DFT results

NbMo<sub>3</sub> [P-1, no. 2]
functional: r2SCAN
remark: doubtful: it includes the strain energy of another functional's geometry
ΔE vs. P2/m order: -8.328 meV per atom

rock-salt NbC [Fm-3m]
functional: PBE
N(E) within ~0.2 eV of E<sub>F</sub>: 0.370 states/eV per atom
average v<sub>F</sub>: 8.027 10⁵ m/s
VRH shear modulus G: 212.0 GPa
isotropic Young's modulus in the Voigt–Reuss–Hill (VRH) scheme: 515.9 GPa
C<sub>11</sub>: 673.9 GPa
C<sub>12</sub>: 118.0 GPa
measured: shear modulus = 182 GPa, Young's modulus = 580 GPa, C11 = 620 GPa (rock salt, single crystal), C12 = 200 GPa (rock salt, single crystal)

ordered Cs<sub>0.5</sub>Li<sub>1.5</sub>S [P-3m1, no. 164]
functional: MS2
heat of formation: -1.11 eV atom⁻¹

HInO2 [Pa-3]
functional: PET-OMat-S+D3(BJ) (machine-learned potential)
longitudinal acoustic velocity (polycrystalline average): 6.172 km/s
transverse sound velocity v<sub>t</sub> of the polycrystalline aggregate: 3.177 km/s
elastic-constant Debye temperature T<sub>D</sub>: 497.9 K